[r²SCAN+rVV10 with HSE06 band edges] ZnMoTeO6 (P21212): p-type Fermi-level pinning energy relative to the valence band maximum = 1.34 eV, n-type doping limit below the CBM = 0.81 eV